First-principles data

Calculations on Cl2 on the OH/H-terminated Si0.5Ge0.5(100) surface (OH on each dimer's Si, H on its Ge, on alternate sides of the row) (molecularly adsorbed at 0.82 per nm²) with r2SCAN+rVV10 (remark: one random arrangement of the alloy; at best metastable, as a reacted form is lower in r2SCAN+rVV10) yield a shortest H···Cl hydrogen-bond distance (surface O-H donor) of 2.37 Å and a largest adsorption-induced change in Cl-Cl bond length of 0.047 Å.